DFT results

We ran r2SCAN on the (212) Bi11Ba13O36 surface in P-1 (terminated by 2 O, with 4 O beneath and, on the other side, O-terminated, with Ba12O10 beneath) and found that its γ_avg is 0.77 J/m² and its average isotropic surface stress (positive = tensile) is 0.6 N/m.
When the (101) surface of orthorhombic Sr2Ge in Pnma (ending in Sr over Ge and, on the other side, ending in Sr over SrGe) is calculated with r2SCAN, the γ_avg is 0.73 J/m² and the average isotropic surface stress (positive = tensile) is 0.5 N/m.
When the (10-11) surface of KMo6S8 in R-3 (ending in K over S and, on the other side, ending in S over MoS) is calculated with r2SCAN, the γ_avg is 0.41 J/m² and the average isotropic surface stress (positive = tensile) is 0.0 N/m.
When the (101) RuSi4P4 surface in P1 (terminated by half a plane of Si, with P beneath) is calculated with r2SCAN, the γ_avg is 1.48 J/m² and the average isotropic surface stress (positive = tensile) is 1.6 N/m.
When the (001) SbSe2 surface in C2/m (Se-terminated, with Sb beneath) is calculated with r2SCAN+rVV10, the γ_avg is 0.21 J/m², the cleavage energy per unit area is 26.1 meV Å⁻² and the average isotropic surface stress (positive = tensile) is 0.6 N/m.
When the (100) palladium triphosphide surface in Im-3 (P-terminated, with P and Pd beneath and, on the other side, P-terminated, with Pd beneath) is calculated with r2SCAN, the γ_avg is 0.79 J/m² and the average isotropic surface stress (positive = tensile) is 0.1 N/m.
When the (11-20) diiron silicide surface in P-62m (Fe-terminated, with 3 Si beneath and, on the other side, terminated by 2 Fe, with Fe beneath) is calculated with r2SCAN, the γ_avg is 2.31 J/m² and the average isotropic surface stress (positive = tensile) is 2.0 N/m.
We ran r2SCAN on the (0001) surface of DyOs2 in P63/mmc (ending in Os over Dy and, on the other side, ending in Dy over 3 Os) and found that its γ_avg is 2.27 J/m² and its average isotropic surface stress (positive = tensile) is 0.8 N/m.
When the (111) B20 osmium monosilicide surface (Os-terminated, with 3 Si beneath and, on the other side, Si-terminated, with 3 Os beneath) is calculated with r2SCAN, the γ_avg is 2.53 J/m² and the average isotropic surface stress (positive = tensile) is 2.4 N/m.
When the (110) CdHg2MgTe4 surface in I-42m (Hg2Te2-terminated, with MgCdTe2 beneath and, on the other side, MgCdTe2-terminated, with Hg2Te2 beneath) is calculated with r2SCAN+rVV10, the γ_avg is 0.33 J/m² and the average isotropic surface stress (positive = tensile) is 0.3 N/m.
When the (10-11) surface of BaNiCo3O8 in R-3m (ending in 2 O over BaCo2 and, on the other side, ending in 2 O over NiCo) is calculated with r2SCAN, the γ_avg is 1.28 J/m² and the average isotropic surface stress (positive = tensile) is 1.0 N/m.
We ran r2SCAN on the (103) CuNiScSi2 surface in I-4m2 (Ni-terminated, with Si beneath and, on the other side, Cu-terminated, with Si beneath) and found that its γ_avg is 1.58 J/m² and its average isotropic surface stress (positive = tensile) is 0.7 N/m.